Computed values

| Formula | Symmetry | System | measured | Method | Result |
|---|---|---|---|---|---|
| CaHN | Pnma | - | - | revM06 | calculated smallest direct gap 5.226 eV |
| AlAsSnSe | P3m1 | - | - | rSCAN | calculated smallest direct gap 0.981 eV |
| LuAuTe2 | R-3m, no. 166 | - | - | BLYP | calculated smallest direct gap 1.211 eV |
| Ag<sub>2</sub>Al<sub>2</sub>S<sub>3</sub>Se | C2 | - | - | HSE06 | calculated smallest direct gap 2.937 eV |
| InAl<sub>3</sub>As<sub>4</sub> | P3m1 | - | - | HSE06 | calculated smallest direct gap 1.802 eV |
| HRhSe2 | Pmn21, no. 31 | - | - | HSE06+D3(BJ) | calculated smallest direct gap 1.009 eV; G<sub>H</sub> 32.24 GPa; polycrystalline Young's modulus (Hill) 78.25 GPa; ν<sub>H</sub> 0.213 |
| InAlBAs3 | Cm, no. 8 | - | - | r2SCAN0 | calculated smallest direct gap 2.004 eV |
| SrAsH | R3m | - | - | HSE06 | calculated smallest direct gap 2.447 eV |
| Ga<sub>3</sub>Al<sub>2</sub>Sb<sub>5</sub> | I-4m2 | - | Al0.4Ga0.6Sb (alloy, F-43m): band gap = 1.16 eV (300 K, cast ingot, p-type 8.6e17 to 2.8e18 cm-3, optical) | HSE06 | calculated smallest direct gap 1.118 eV |
| Zn2AsBr | I-42d | in the Zn2PBr lattice | - | RS-DDH | calculated smallest direct gap 2.486 eV |
| ScInN<sub>2</sub> | Pmma | - | - | HSE06 | calculated smallest direct gap 2.146 eV |
| LuAlO3 | R-3c | on the lattice of LaAlO3 | - | r2SCANh | calculated smallest direct gap 6.097 eV |